free-standing (111) slab of cubic (Fm-3m) ZrO2 with 5 cation layers, each surface carrying 4 added H2O per 45 Å²; LDA on r²SCAN+rVV10 geometries (remark: not checked against measurements; the film left that phase as it relaxed, and what it became depends on the search; sensitive to the arrangement of H); magnitude of the difference between its faces' vacuum levels: 0.00 eV
methyl-functionalized amorphous SiO2 (model of SiOCH) with 2.8 Si-CH3/nm² and 1.4 OH/nm², 1-octanethiol adsorbed, 2.90 nm² supercell; r²SCAN+rVV10 (remark: not checked against measurements; one patch of a glass that a learned potential made; the slab may have a lower form); molecular adsorption energy (negative if bound): -0.89 eV
the aqueous equilibrium [SiO2(OH)2]²⁻ + C6H8O7 ⇌ [Si(C6H5O7)(OH)3]²⁻ + H2O, ligand, in any protonation state: citrate; DLPNO-CCSD(T)/CBS//B3LYP-D4 plus ωB97M-V/SMD solvation with no outer waters (remark: not checked against measurements, and ωB97M-V/SMD's mean absolute error on binding constants is 8.1 log units); log10 of the equilibrium constant at 25 °C: 27.4
HfO2/SiO2 on Si(001) (model 2), Hf atom (bonded to 7 O at 1.98 to 2.41 Å; 1.7 Å into the amorphous HfO2 from the SiO2/HfO2 interface nearest the channel's upper face) in a stack; PBEsol ΔSCF on HSE06 geometries (remark: atoms' shifts narrowly missed their lab check; one small model of the interface; a final state kept from drawing electrons into an empty level; the frozen core made Hf's shifts 21% too large in test molecules); core-level Hf 4f binding-energy shift (relative to the mean line inside the amorphous HfO2): 0.16 eV; initial-state part of the Hf 4f shift (relative to the mean line inside the amorphous HfO2): 0.09 eV; final-state (screening) part of the Hf 4f shift (relative to the mean line inside the amorphous HfO2): 0.07 eV
gas-phase DEA reaction TeI4 + e⁻ → TeI3⁻ + I; B2GP-PLYP-D3(BJ)//ωB97X-D3(BJ) (remark: not checked against measurements); thermochemical threshold energy at 0 K: -2.57 eV
monoclinic (P21/c) HfO2 with Ce on 6.25% of the cation sites, clamped to the polar phase's (001) plane at +2% biaxial strain, in its own lowest orientation, one quasi-random Hf30Ce2O64 cell; r²SCAN+rVV10; effective coordination number of Ce: 6.6; mean bond length of Ce: 2.244 Å; effective coordination number of Hf: 6.7; mean bond length of Hf: 2.127 Å; effective coordination number of O: 3.4; mean bond length of O: 2.134 Å
interstitial Tl in a-SiN:H with 20 at.% H, total cell charge +3, mean over cells of the lowest-energy site; DFT (r2SCAN) (remark: the glass is a bond-switching model; the guest binds to a flaw of the glass in some cells); Bader charge of Tl: 0.72 e; net spin moment: 0 μB
isolated system of one neutral carbon atom and one neutral palladium atom, lowest-energy state found, ratio of the interatomic potential to the unscreened nuclear repulsion; scalar-relativistic r²SCAN (remark: not checked against measurements); screening function (0.15 Å apart): 0.343; screening function (0.2 Å apart): 0.270; screening function (0.25 Å apart): 0.212; screening function (0.3 Å apart): 0.167; screening function (0.35 Å apart): 0.132; screening function (0.4 Å apart): 0.106
HfBe5 (space group P6/mmm), r2SCAN structure; DFT (PBEsol); mean Fermi velocity: 5.10 ×10⁵ m/s
O(2×2)/Ru(0001) surface with hcp-site O at 1/4 ML coverage, C atom (in CH3; bonded to 3 H, and to 3 Ru of the surface) of reacted AlHMe2 (split into CH4Al (on O and Ru) and CH3 (on Ru)), θ = 0.99 nm⁻²; r²SCAN ΔSCF on r²SCAN+rVV10 geometries (remark: not checked against measurements; other products may be lower); core-level C 1s binding-energy shift (relative to C bonded to 3 H and Al in gaseous AlHMe2, after adding the adsorbate-free surface's work function): -0.57 eV; initial-state part of the C 1s shift (relative to C bonded to 3 H and Al in gaseous AlHMe2, after adding the adsorbate-free surface's work function): 2.78 eV; final-state (screening) part of the C 1s shift (relative to C bonded to 3 H and Al in gaseous AlHMe2, after adding the adsorbate-free surface's work function): -3.35 eV
solid C3H12BN (SMILES [BH3-][N+](C)(C)C), molecular solid, R3m, 1 f.u. per primitive cell; PBE0-D4//rev-vdW-DF2 (remark: the same calculation in rev-vdW-DF2 missed its lab check on differences between like compounds); static sublimation energy (no vibrations): 65.4 kJ/mol; sublimation enthalpy at 298 K: 59.8 kJ/mol; D4 dispersion part of the static sublimation energy: 42.8 kJ/mol
(111)-oriented Si slab terminated with one Cl per top atom and then given 7.8 F-for-Cl substitutions per nm², recoil ejection of SiF from the surface, 1.15 nm² cell, 0 K, one simulation of a 7.584 eV kick along the outward normal to the whole SiF unit, which is anchored by 3 Si-Si bonds and whose Si sits 1.61 Å below the top atom; r²SCAN molecular dynamics; force pulling the SiF back (at 118.43 fs): 0.28 eV/Å
asymmetric coincidence-site-lattice boundary Σ23 (5 -14 3)/(-5 -13 6) in bcc Mo, misoriented by 40.5°, with interstitial C, MLIP stability rank 2/82 (rank 1 most stable), solute coverage 0.66 atoms/nm²; r²SCAN + Landauer transport (remark: this method missed its lab check on pure metals' clean boundaries); specific resistance added to the clean boundary's: 0.074 fΩ m²; specific resistance: 1.00 fΩ m²; mean electron reflection probability (incident from the (5 -14 3) grain): 55.3 %; mean electron reflection probability (incident from the (-5 -13 6) grain): 54.6 %; Landauer conductance per area: 0.5487 ×10¹⁵ S/m²
germanium-I, divacancy, at the measured lattice, charge -1, spin 1/2, about Cs symmetry, nucleus: Ge with 4 Ge at 2.45 to 2.50 Å, 4.48 Å from the atom with the most spin, mean of 2 alike; PBEsol on HSE06 geometries (remark: this charge is never the stable one; another electronic state than HSE06's; may be spin-contaminated); net spin on the atom (in its Voronoi cell): 0.009 electrons
the gas-phase dissociative ionization e⁻ + RuF3(NH2) → RuF2(NH2) + F⁺ + 2 e⁻; r²SCAN-D4//ωB97X-D3(BJ) (remark: not checked against measurements; a ground state's spin is unsure); thermochemical threshold energy at 0 K: 21.60 eV
aqueous cleavage of the Si-O bond of Si(OH)2-O in the ring Si(OH)2O(Si(OH)2O)2 (a cluster model of strained SiO2) by OH⁻, explicit solvation by 3 further H2O, 1 mol dm⁻³ etchant, by an associative mechanism; LC-ωPBE-D3(BJ)/SMD//B3LYP-D4 (remark: this method missed its lab check; the change with temperature is unreliable); log10 of the Eyring rate per bond in s⁻¹ (80 °C, 1 mol/L of etchant): 4.7
uncovered (111) face of iridium, surface Ir atom (bonded to 9 Ir, and to C of the adsorbate; 0.2 Å above the adsorbate-free surface's top heavy atom; one of 2 alike) beside the adsorbed product of the step ZnEt* → Zn* + Et* (earlier: ZnEt2 dissociates at its bond to Et), θ = 0.98 nm⁻²; r²SCAN on r²SCAN+rVV10 geometries (remark: the product may have lower forms); Bader charge of Ir (ground state): 0.07 e; Bader charge of Ir (with the core hole, counting its charge): -0.11 e
a-ZrSiO4, reaction Si-O + H2O → Si-OH + H-O of one molecule with one Si-O bond, at one 1.67 Å bond of the attacked SiO4 unit, selected for low transition-state energy, the leaving O bound to 1 Si and 2 Zr at 98° and 105° from the bond; r²SCAN+rVV10 (remark: not checked against measurements; a learned potential made the glass; other bonds change too; the search is unsure in glasses with a metal); energy of the molecule beside the bond before it reacts (relative to the free gas and the empty glass): -0.79 eV
filled skutterudite Co4SnSb12, r²SCAN geometry; r²SCAN + spin-orbit coupling; product ρλ of resistivity and mean free path (constant mean free path): 31.9 ×10⁻¹⁶ Ω m²
Rh self-diffusion (bulk); RPBE (remark: the same calculation in r2SCAN missed its lab check); activation energy including any defect formation: 3.44 eV
unsupported (101) nanosheet comprising 6 cationic layers of orthorhombic Pca21-Hf0.5Zr0.5O2, polar axis along c, alternating Hf and Zr planes, clean surfaces; r²SCAN+rVV10 (remark: the same calculation in HSE06 missed its lab check; the k-mesh can miss a band edge); ionisation energy (from the bulk band edge, polarization's positive face): 6.55 eV; ionisation energy (from the bulk band edge, polarization's negative face): 7.46 eV
the aqueous conversion of [Zn(C7H6N2)(OH)(H2O)2]⁺ (tetrahedral, singlet, ligand bound by 1 ring N, protonated at ring N) to [Zn(C7H6N2)(OH)(H2O)3]⁺ (trigonal bipyramidal, singlet, ligand bound by 1 ring N, protonated at ring N), balanced by liquid water; ligand, in any protonation state: benzimidazole; r²SCAN-D4/SMD//B3LYP-D4 with no outer waters (remark: not checked against measurements); standard Gibbs energy change at 25 °C: 1.9 kJ/mol
amorphous Al2O3 with 7.2 F per nm², surface Al atom (bonded to F and 3 O, and to N of the adsorbate; 1.5 Å below the adsorbate-free surface's top heavy atom) beside intact adsorbed SiH3(NiPr2), coverage 0.90 per nm²; r²SCAN ΔSCF on r²SCAN+rVV10 geometries (remark: its lab check passed, but had no case like this; one small patch, and a learned potential made the glass; the surface is metastable, as it has a lower form; its calibration, in a metal, may not carry over; a bond of the surface opens); core-level Al 2p3/2 binding energy (from the vacuum level of the adsorbate-free surface, calibrated to one measured line): 81.90 eV
amorphous InGaZnO4 (cooled at 3 K/ps), O atom (bonded to 4 In at 2.05 to 2.29 Å), defect-free, quenched sample 4; r²SCAN with semicore states (remark: such values missed their lab check; a learned potential made the glass); quadrupole coupling C_Q of ¹⁷O: -1.57 MHz